Simulation summary

ScCrW4 [Cm] / PET-OMat-S (machine-learned potential) / bulk modulus B_0: 214 GPa
MnCu4S5 [I-4] / MACE-MPA-0 (machine-learned potential) / bulk modulus B_0: 71 GPa